DFT results

Task: estimate the HSE06 result for the (001) surface of Sr-Ga compound Sr₅Ga₂ [C2/c, no. 15] (film 8.1 angstroms in thickness) (remark: doubtful: it includes the strain energy of another functional's geometry).
Answer: surface energy per unit area 0.55 J m-2

Task: estimate the HSE06 result for the Sr-Pt-Sn compound Sr₅Pt₂Sn [Fmmm, no. 69].
Answer: density of electronic states g(E) within roughly 0.4 eV on either side of the Fermi level 0.477 states/eV per atom

Task: estimate the PBEsol result for the (010) surface of Nb2TiC3 [C2/m] (4.7 Å film).
Answer: density of electronic states g(E) within roughly 0.2 eV on either side of the Fermi level 0.556 states/eV per atom

Experiment gives CrBr2 (monoclinic, C2/m) a formation enthalpy of -302.1 kJ/mol (298 K).
Q: What does TM give for chromium(II) bromide [P4₂/mnm, no. 136] (remark: doubtful: it includes the strain energy of another functional's geometry)?
A: The ΔH_f is -0.81 eV per atom.